LAK on r2SCAN geometries run on reduced-density amorphous InGaZnO4 (ρ = 5.24 g cm⁻³), Ga atom (bonded to 4 O; 3.30 Å from the defect) at interstitial H (charge +1; as a hydroxyl; nearest metals Zn at 2.5 Å, Zn at 2.5 Å, In at 2.8 Å, In at 2.8 Å and Ga at 2.9 Å) (remark: such values missed their lab check; a learned potential made the glass; includes a lasting rearrangement of the glass) finished: C_Q (e²qQ/h) of ⁷¹Ga = 17.2 MHz